Calculated properties

NH* dissociation into H* and N* on Mo(110) with 12.5 preadsorbed NH per nm², surface cell area 1.12 nm² by rev-vdW-DF2 (remark: this method missed its lab check on clean surfaces' barriers; the layer rearranges into a higher form than its reference, and a lower one may exist) → activation barrier from the adsorbed reactant 1.37 eV